| compound | space group | case | theory | remark | result |
|---|---|---|---|---|---|
| V2SeS3H2 | Pm | - | rev-vdW-DF2 | - | formation energy -0.70 eV atom⁻¹ |
| trigonal Al$_4$CuAg$_2$Ir | P3m1, no. 156 | neutral iridium on the aluminum site ($\mathrm{Ir_{Al}}$) (next to 3 Ir), supercell of 32 atoms | DFT (r2SCAN) | - | avg. 1NN radial relaxation around the defect (+ outward, − inward) 0.008 Å; largest displacement of a host atom 0.191 Å |
| pyrite-type platinum pernitride | - | germanium atom occupying a nitrogen lattice site ($\mathrm{Ge_{N}}$), sublattice concentration 1/16 | DD-r2SCANH | doubtful | calculated largest E$_g$ near the Fermi energy 0.565 eV; total spin moment per cell 0.250 μ_B; maximum spin magnetic moment on a single atom 0.015 μ_B |
| tetragonal ULi$_3$O$_4$ | I4/mmm, no. 139 | neutral uranium vacancy ($\mathrm{V_{U}}$), supercell of 40 atoms | DFT (PBEsol) | doubtful | maximum spin magnetic moment on a single atom 0.346 μ_B |
| hexagonal VInSe$_2$ | P$\bar{6}$m2, no. 187 | cadmium atom occupying an indium lattice site ($\mathrm{Cd_{In}}$), sublattice concentration 1/9 | r2SCAN+SOC | doubtful: it includes the strain energy of another functional's geometry | substitution energy 0.17 eV |
| tetragonal Pt$_4$Ru$_5$(001) | I4/mmm, no. 139 | 7.6 Å thick | mBEEF | doubtful: it includes the strain energy of another functional's geometry | E$_{surf}$ 2.72 J/m2 |
| trigonal Zr$_5$Te$_6$ | P$\bar{3}$m1, no. 164 | chlorine atom occupying a tellurium lattice site ($\mathrm{Cl_{Te}}$) (site 1 of 3), sublattice concentration 1/18 | hybrid DFT (HSE06) | - | substitution energy 0.10 eV |
| V5Ga3 | I-4m2 | (100) surface, 3.6 Å film | r2SCAN+SOC | - | density of states within about 0.2 eV of the Fermi energy 0.775 states/eV per atom |
| cubic Mn$_4$MoTi | F$\bar{4}$3m, no. 216 | copper atom occupying a manganese lattice site ($\mathrm{Cu_{Mn}}$), sublattice concentration 1/16 | DFT-LDA | - | density of states within about 0.4 eV of the Fermi energy 1.341 states/eV per atom |
| BeZnS2 | Cm | (11-20) surface, 7.2 Å film | hybrid DFT (HSE06) | - | calculated smallest direct gap 4.439 eV |
| Zr3Pd5 | P4/mmm | - | BEEF-vdW | doubtful: it includes the strain energy of another functional's geometry | formation energy -0.70 eV atom⁻¹ |
| trigonal Sn$_2$NiAuPd | P3m1, no. 156 | lead atom occupying a tin lattice site ($\mathrm{Pb_{Sn}}$) (next to 3 Ni and 3 Pd), sublattice concentration 1/12 | r2SCAN+SOC | doubtful: it includes the strain energy of another functional's geometry | substitution energy 0.73 eV |